Hg2GeSiBi4 (space group I-4, No. 82)
functional: HSE06 hybrid DFT
V/N: 34 Å^3/atom

Al4GaInPd4 (space group C2/m, No. 12), uniaxial strain ∥ [001]: -1%
functional: r2SCAN meta-GGA
calculated bandgap: 0.0 eV

Al4CuMo (space group P4/mmm, No. 123)
functional: DFT (PBEsol)
bulk resistivity at room temperature: 23 μΩ cm

BeNaAs (space group P63/mmc, No. 194)
functional: DFT (PBEsol)
remark: doubtful: two programs disagree under PBEsol
average κL at room temperature: 10.40 W/m-K
lattice contribution to the thermal conductivity normal to the c axis at room temperature: 14.34 W/m-K
κph ∥ c at room temperature: 2.529 W/m-K
orientation-averaged phonon thermal conductivity at room temperature for isotopically pure material: 10.40 W/m-K